DFT results

The (010) surface plane of Al1 N4 Sc3 in C2/m, no. 12 (6.2 Å slab) was studied in GGA-PBEsol, where its mean distance to the nearest neighbour equals 1.982 Å, its distance between the film's outermost nuclei equals 4.609 Å and its shortest distance between two atoms equals 1.886 Å. The (100) surface of TiSiO4 in Pmn21 (8.5 Å film) was studied in GGA-PBE, where its mean distance to the nearest neighbour equals 1.745 Å, its distance between the film's outermost nuclei equals 7.530 Å and its shortest distance between two atoms equals 1.657 Å. Within rev-vdW-DF2, a 2D sheet of In1 Sb1 Se1 Te2 in R3m, no. 160 (2 monolayers) is found to have a mean distance to the nearest neighbour of 2.949 Å, a height between the outermost atoms of 16.67 Å and a mean spacing of the layers of 9.833 Å. The (100) surface plane of Mo2 Ta2 W1 in C2/m, no. 12 (6.5 Å slab) was studied in GGA-PBE, where its mean distance to the nearest neighbour equals 2.645 Å, its distance between the film's outermost nuclei equals 4.913 Å and its shortest distance between two atoms equals 2.594 Å. The (100) surface plane of As1 Co1 Mn1 in Pmm2, no. 25 (12.4 Å slab) was studied in GGA-PBEsol, where its mean distance to the nearest neighbour equals 2.337 Å, its distance between the film's outermost nuclei equals 10.87 Å and its shortest distance between two atoms equals 2.257 Å. The (11-20) surface plane of Cd1 Hg1 S1 Se1 in R3m, no. 160 (8.6 Å slab) was studied in GGA-PBE, where its mean distance to the nearest neighbour equals 2.559 Å, its distance between the film's outermost nuclei equals 7.184 Å and its shortest distance between two atoms equals 2.510 Å. Within GGA-PBE, the (100) surface plane of Cd1 S1 Te4 Zn4 in Imm2, no. 44 (8.7 Å slab) is found to have a mean distance to the nearest neighbour of 2.529 Å, a distance between the film's outermost nuclei of 7.184 Å and a shortest distance between two atoms of 2.288 Å. Within GGA-PBE, the (010) surface plane of Ge2 Sn1 Te3 in Cm, no. 8 (8.6 Å slab) is found to have a mean distance to the nearest neighbour of 2.837 Å, a distance between the film's outermost nuclei of 6.718 Å and a shortest distance between two atoms of 2.782 Å. Within GGA-PBEsol, the (100) surface of stishovite (SiO2) in P42/mnm (10.5 Å film) is found to have a mean distance to the nearest neighbour of 1.749 Å, a distance between the film's outermost nuclei of 10.24 Å and a shortest distance between two atoms of 1.701 Å. The (10-10) surface plane of C1 Hf2 N1 in R-3m, no. 166 (3.7 Å slab) was studied in DFT-LDA, where its mean distance to the nearest neighbour equals 2.050 Å, its distance between the film's outermost nuclei equals 3.694 Å and its shortest distance between two atoms equals 1.971 Å. Within GGA-PBEsol, a (001) surface slab of HfTiO4 (hafnium titanate) (ca. 7 Å thick, in the ordered crystal's own setting, outermost O sites occupied by Te) is found to have a mean distance to the nearest neighbour of 2.079 Å, a height between the outermost atoms of 7.908 Å and a distance from a replaced site to the nearest atom of the rest of the film of 2.730 Å. A 2D sheet of S1 Se1 Sn1 in C2/m, no. 12 (2 monolayers) was studied in PBE+D3(BJ), where its mean distance to the nearest neighbour equals 2.635 Å, its height between the outermost atoms equals 9.216 Å and its mean spacing of the layers equals 5.950 Å.